{"formula": "Cu", "sg": "Fm-3m", "case": "(110) surface, 11.3 Å film", "xc": "LDA", "remark": "doubtful: it includes the strain energy of another functional's geometry", "surface energy [J/m²]": 2.09, "experimental value": "Cu (Fm-3m): mean surface energy 1.67 J/m²"}